- clean InN(0001)-2×2 with In adatoms, reaction N2H4(g) → NH2* + NH2* (dissociative adsorption; NH2 goes to the In rest atom and NH2 to the In adatom) at an adatom and the nearest rest atom (bare In and bare In), 1.30 nm² cell: transition-state theory on rev-vdW-DF2//r2SCAN+rVV10 (remark: r2SCAN+rVV10 missed its lab check on barriers; a structure isn't fully relaxed) log10 of the rate constant in s⁻¹ from the adsorbed state at 400 °C 6.7, log10 of the rate constant in s⁻¹ from the adsorbed state at 550 °C 8.0, log10 of the rate constant in s⁻¹ from the adsorbed state at 700 °C 8.9